[r²SCAN+rVV10] clean NiAl(110) slab, surface Ni atom (bonded to 6 Al and 4 Ni, and to Cl and Ga of the adsorbate; 0.1 Å below the adsorbate-free surface's top heavy atom) beside reacted GaCl3 (split into Cl2Ga (on Al and Ni) and Cl (on Al and Ni)), θ = 1.08 nm⁻² (remark: other products may be lower): shortest bond length Ni-Al = 2.38 Å, longest bond length Ni-Al = 2.63 Å, shortest bond length Ni-Ni = 2.76 Å, longest bond length Ni-Ni = 3.00 Å, bond length Ni-Cl (to the adsorbate) = 2.47 Å, bond length Ni-Ga (to the adsorbate) = 2.78 Å
[optB88-vdW//rev-vdW-DF2] WAl5 in P6322, (10-12) surface, outer planes as cut: Al2/AlW/Al2/Al2 at depths of 0.0/0.5/1.0/1.5 Å (remark: not checked against measurements): surface energy (at mid-range chemical potentials) = 1.90 J/m2
[PBEsol (partly with r²SCAN force constants) + T-matrix and Boltzmann transport] alpha-gallium(III) oxide, yttrium-on-gallium substitution, uncharged defects at 1E20/cm3, mean over crystal directions (remark: the same calculation in r2SCAN missed its lab check): lattice thermal conductivity at 200 K = 21.5 W/(m K), lattice thermal conductivity at 400 K = 9.93 W/(m K), lattice thermal conductivity at 600 K = 6.66 W/(m K)
[optB88-vdW//rev-vdW-DF2] elementary step Al(CH3)I* + * → Al(CH3)* + I* on Al3Ta(110) with Al termination (remark: the same calculation in rev-vdW-DF2 missed its lab check; the saddle has no imaginary mode on a rigid slab; the top lies below the separated reactants or products): activation barrier from the adsorbed reactant = 0.31 eV
[rev-vdW-DF2//r²SCAN+rVV10] atomic N adsorbed on hydroxylated hexagonal La2O3(0001), with 10.0 OH per nm², θ = 0.83 nm⁻² (remark: not checked against measurements; one of several forms of this termination; the surface is metastable, as it has a lower form; a bond of the surface opens): adsorption energy (negative if bound) = -2.29 eV, adsorption energy (against half a free N2 molecule) = 2.87 eV
[rev-vdW-DF2] reaction Ru(chd)(CO)3* → Ru(cyclo[CH2CHCHCHCHCH])(CO)3* + H* on Ru(0001) precovered with 5.0 O per nm², 1.59 nm² cell, chd: 1,3-cyclohexadiene (remark: this method missed its lab check on clean surfaces' barriers; the barrier may be too high, as the path starts above the reactants' lowest state; it binds differently on the clean surface): energy of the transition state less that on the clean surface, both relative to the gas = 1.33 eV
[r2SCAN] wurtzite GaN with B on 8.33% of the cation sites, (0001) film at -3% biaxial strain, one quasi-random Ga44B4N48 cell, single domain (remark: the same calculation in r2SCAN+rVV10 missed its lab check; functionals disagree widely): piezoelectric constant d33,f of a clamped film (along its normal) = -0.18 pm/V
[ωB97M-V/SMD//B3LYP-D4] the fourth transition state in the aqueous cleavage of the Y-O bond of Y(OH)2(H2O)-OY(OH)2(H2O) (a cluster model of Y2O3) by H3PO4, 3 further explicit waters, etchant at 1 mol/L, a path on which the metal first binds the new group; at this point: H transfer: Y-O Wiberg bond order (bond to the leaving group) = 0.41, intrinsic atomic orbital charge on the central Y = 1.46 e, intrinsic atomic orbital charge on the leaving O = -0.81 e
[ωB97M-V//ωB97X-D3(BJ)] gas-phase DI channel e⁻ + ScCl3(AsH3) → 2e⁻ + ScCl2(AsH3)⁺ + Cl (remark: not checked against measurements): thermochemical threshold energy at 0 K = 11.56 eV
[ωB97M-V/SMD//B3LYP-D4] intermediate in the aqueous cleavage of the Ta-N bond of TaO(OH)2-NHTaO(OH)2 (a cluster model of the oxidised surface of a nitride of Ta) by F⁻, 3 further explicit waters, etchant at 1 mol/L, a path on which the metal first binds the new group; at this point: with the bond whole and a new group other than water on the metal: Ta-N Wiberg bond order (bond to the leaving group) = 0.45, intrinsic atomic orbital charge on the central Ta = 1.98 e, intrinsic atomic orbital charge on the leaving N = -0.95 e, Ta-F Wiberg bond order (new bond) = 0.58
[PBEsol] pseudomorphic Fe overlayer on clean ZrN(100) (remark: the same calculation in r2SCAN+rVV10 missed its lab check on wetting): energy per atom to add monolayer 1 from the unstrained bulk metal (negative if it wets) = 1.58 eV, energy per atom to add monolayer 2 from the unstrained bulk metal = -0.39 eV, energy per atom to add monolayer 3 from the unstrained bulk metal = 0.39 eV, change in surface energy from the first monolayer, against the bulk metal = 2.42 J/m², binding energy per atom of the first monolayer against free atoms (positive if bound) = 4.07 eV
[transition-state theory on optB88-vdW//r²SCAN+rVV10] hydroxylated monoclinic ZrO2(-111), with 4.5 bridging OH per nm², carrying the product of O-H* + MoO2Cl2 → O-MoO2Cl* + HCl, reaction MoO2Cl* + H2 → MoHO2* + HCl, 1.33 nm² periodic slab, gas held at 10 Pa (remark: not checked against measurements; the precursor's own reaction is doubtful): log10 of the net rate per site in s⁻¹, ignoring competing reactions (150 °C) = -16.6, log10 of the net rate per site in s⁻¹, ignoring competing reactions (250 °C) = -12.9, log10 of the net rate per site in s⁻¹, ignoring competing reactions (350 °C) = -10.4, log10 of the net rate per site in s⁻¹, ignoring competing reactions (450 °C) = -8.6
[r²SCAN on r²SCAN+rVV10 geometries] bare Co(0001), reacted MeSH (split into CH3S (on Co) and H (on Co)), coverage 1.19 per nm² (remark: other products may be lower): work function with the adsorbate = 3.36 eV
[LAK] BiPdTe in P213, r2SCAN structure (remark: without dispersion, so weakly bound layers or chains may lie too far apart): product ρλ of resistivity and mean free path (constant mean free path) = 21.9 ×10⁻¹⁶ Ω m²
[HSE06] interstitial C near the interface of SiO2 on the polar faces of 4H-SiC, 2.4 Å into the 4H-SiC from interface 2, the C face, (000-1), of 4H-SiC against SiO2, bonded to 2 C at charge +2, bonded to 2 C + 2 Si at charge -2 (remark: one site in one model; shallow levels aren't counted): stable charge with the Fermi level at the VBM of 4H-SiC = 2 e, stable charge with the Fermi level at the CBM of 4H-SiC = -1 e
[r²SCAN+rVV10] Ge(100)-(2×1) with coadsorbed OH and H (one pair per dimer, all OH along one edge of the dimer row), band of the bend of OH bonded to Ge (the higher in wavenumber of 2 such; one mode per cell) at the reacting site after the step O-H* + HfCl4 → O-HfCl3* + HCl, cell area 1.3 nm² (remark: not checked against measurements; this method's intensities are noisy on Si and Ge, and weak ones by twofold or more; the product may have lower forms): infrared intensity (per cell, field normal to the surface) = 33 km/mol
[RPBE ΔSCF on r²SCAN+rVV10 geometries] clean RuAl(110) slab, surface Ru atom (bonded to 6 Al and 4 Ru, and to Cl of the adsorbate; level with the adsorbate-free surface's top heavy atom; one of 3 alike) beside reacted WOCl4 (split into Cl3OW (on Al and Ru) and Cl (on Al and Ru)), θ = 1.00 nm⁻² (remark: its lab check passed, but had no case like this; other products may be lower): core-level Ru 3d5/2 binding-energy shift (relative to the substrate's own line) = -0.06 eV
[r²SCAN+rVV10] one Mn atom on free-standing monolayer 1H-WSe2 with two neighbouring Se vacancies in the upper face, at the transition state for passing through: height above the sheet's mid-plane = -1.96 Å, Bader charge of Mn = 0.76 e, Hirshfeld moment of Mn = 3.42 μB, net spin moment = 3 μB, shortest Mn-Se distance = 2.28 Å, shortest Mn-W distance = 2.31 Å
[r²SCAN (VASP)] indium antimonide in F-43m, no. 216, He interstitial at the (111) ISF, in the q = 0 charge state: Bader charge of He (on the lowest site in the fault) = 0.0 e, shortest He-In distance (on the lowest site in the fault) = 3.007 Å, Bader charge of He (far from the fault) = -0.1 e, shortest He-In distance (far from the fault) = 2.877 Å, relaxation volume (far from the fault) = 3.0 Å³
[rev-vdW-DF2//r²SCAN+rVV10] a-SiO2 (4.1 OH/nm²), reaction [C2H3O2]* + MoF6 → F* + [C2H3O2]MoF5 at a full inhibitor layer of acetic acid (bound by AcOH + OH* → C2H3O2* + H2O; 3.4 per nm²), 1.45 nm² supercell (remark: not checked against measurements; an unconfirmed saddle; one patch of a glass that a learned potential made; the slab has a lower form): transition-state energy (relative to the separated reactants) = 1.06 eV, activation barrier (from the adsorbed state) = 1.30 eV
[r²SCAN+rVV10] Mo(110) surface covered by half a monolayer of oxygen on triply coordinated sites in a (2×1) pattern, reaction Ru(dmbd)(CO)3 → C9H9O3Ru* + H* (by C-H scission, on the surface's metal atoms; Ru(dmbd)(CO)3 = tricarbonyl(2,3-dimethylbutadiene)ruthenium), 1.12 nm² supercell (remark: this method missed its lab check on barriers): transition-state energy (relative to the separated reactants) = -0.52 eV
[PBEsol ΔSCF on r²SCAN+rVV10 geometries] a-InGaZnO4 (6.9 OH/nm²), N atom (in C8H25N4Zr; bonded to 2 C and Zr; one of 2 alike) of reacted Zr(NMe2)4 (turned into C8H25N4Zr (with H from the slab, on Ga and O)), θ = 0.86 nm⁻² (remark: its lab check passed, but had no case like this; one small patch, and a learned potential made the glass; the surface is metastable, as it has a lower form; other products may be lower): core-level N 1s binding energy (from the vacuum level of the adsorbate-free surface, calibrated to one measured line) = 402.42 eV
[ωB97X-D3(BJ)] gaseous CH2NMe2, name: dimethylaminomethyl radical: shortest C-H bond length = 1.083 Å, longest C-H bond length = 1.100 Å, shortest C-N bond length = 1.380 Å, longest C-N bond length = 1.448 Å
[r2SCAN] amorphous mixed oxide of indium, gallium and zinc in the atomic proportions 2:1:3, O atom (bonded to 1 In, 1 Ga and 2 Zn; 3.47 Å from the defect) at interstitial H (charge +1; as a hydroxyl; nearest metals In at 2.3 Å, Zn at 2.5 Å, In at 2.6 Å, Zn at 3.0 Å and In at 3.1 Å) (remark: not checked against measurements; a learned potential made the glass; without the cell's charged background, about 0.2 eV higher per unit of positive charge; with the core hole its sign may differ): initial-state O 1s binding-energy shift (relative to its element's mean in the defect-free film) = -0.12 eV, initial-state O 1s binding-energy shift (relative to the same atom without the defect) = -0.06 eV
[RPBE + harmonic transition-state theory on rescaled r²SCAN geometries and vibrations] hafnium in P6_3/mmc, no. 194, H_i migration, tunneling neglected, along the fastest diffusion direction, almost isotropic (remark: the same calculation in r2SCAN missed its lab check on activation energies): log10 of the diffusivity in m²/s (100 °C) = -11.8, log10 of the diffusivity in m²/s (400 °C) = -9.2, log10 of the diffusivity in m²/s (800 °C) = -8.1, activation energy of diffusion (Arrhenius slope at 400 °C) = 0.42 eV, log10 of the diffusion prefactor D0 in m²/s (400 °C) = -6.1
[dielectric-dependent r²SCAN hybrid on r²SCAN geometries] aluminum phosphide in F-43m, no. 216, Shockley partial of 90° character, Burgers vector 1/6⟨112⟩, line along ⟨110⟩, glide plane (111), core structure: glide set, with the double-period reconstruction, dipole array with cores 19 Å apart (remark: not checked against measurements): line energy (core, elastic and stacking fault parts, mean of the Al and P cores) = 0.708 eV/Å
[CCSD(T)//PBE0-D3(BJ)] gas-phase reaction Li(acac) → Li + acac, acac: acetylacetonato (remark: not checked against measurements): bond dissociation enthalpy at 298 K = 481.1 kJ/mol
[ωB97X-D3(BJ)] H + IrF6 → HF + IrF5 (abstraction, gas phase) (remark: spin-contaminated): activation entropy at 298 K and 1 bar (from separated reactants, triplet path) = -78.8 J/(mol K), zero-point contribution to the activation enthalpy (from separated reactants, triplet path) = 2.5 kJ/mol
[r2SCAN] wurtzite AlN with Be on 6.25% of the cation sites and compensating vacancies on 2.08% of the N sites, stress-free, one quasi-random Al45Be3N47 cell, single domain (remark: not checked against measurements): elastic constant C11 = 379 GPa, elastic constant C12 = 131 GPa, elastic constant C13 = 103 GPa, elastic constant C33 = 356 GPa, elastic constant C44 = 116 GPa
[r²SCAN+rVV10] Si0.5Ge0.5(100)-(2×1), with one H on each dimer atom, etch step (*Ge)(*GeH)(*Si)SiH + H2O2(g) → (*Ge)(*Si)SiH(OH) + *GeH(OH) (H2O2 breaking the Si-Ge dimer bond), bonded neighbors of one Si in the initial state: H (1.49 Å), Si (2.36 Å), Ge (2.40 Å), Ge (2.45 Å), lateral cell area 1.22 nm² (remark: one random arrangement of the alloy): zero-point correction to the adsorption energy before reaction = 0.03 eV, zero-point correction to the reaction energy (from the separated reactants to the product) = 0.06 eV
[ωB97X-D3(BJ)] gaseous Ir(CO)(PF3)⁺, singlet, cation of: carbonyl(trifluorophosphine)iridium: zero-point energy = 0.554 eV, lowest harmonic wavenumber = 29 cm-1, highest harmonic wavenumber = 2234 cm-1
[binary-encounter-Bethe (BEB) theory on Hartree-Fock orbitals with an ωB97M-V threshold] gaseous CaS, name: calcium monosulfide (remark: not checked against measurements): total electron-impact ionization cross section at 50 eV = 12.8 Å², total electron-impact ionization cross section at 70 eV = 11.7 Å², total electron-impact ionization cross section at 100 eV = 10.2 Å², total electron-impact ionization cross section at 200 eV = 6.89 Å², total electron-impact ionization cross section at 500 eV = 3.60 Å², total electron-impact ionization cross section at 1000 eV = 2.07 Å²